Computed values

At the PBEsol level, the band of the antisymmetric Ta-N stretch of NH bonded to three Ta (mixed with the skeletal bend at NH bonded to three Ta; the higher in wavenumber of 2 such; 7 modes per cell) on θ-TaN(0001), with a full layer of NH in the places of the next N (0.9 nm² cell) (remark: an idealized termination) shows an avg. bond length (stretching bonds) of 2.093 Å.